| Crystal | System | Method | Remark | Co-adsorption energy of both molecules before reaction (negative if bound) [eV] |
|---|---|---|---|---|
| α-cristobalite SiO2(101) surface with 4.9 single silanols/nm² | etch step (*O)3SiF + HCl(g) + NH3(g) → (*O)2SiClF + *OH + NH3(g) (HCl breaking the Si-O back bond, with NH3 as the proton's relay), computational cell spanning 1.63 nm² in the surface plane | rev-vdW-DF2//r²SCAN+rVV10 | not checked against measurements; a proton is already shared or passed in the adsorbed state | -1.88 |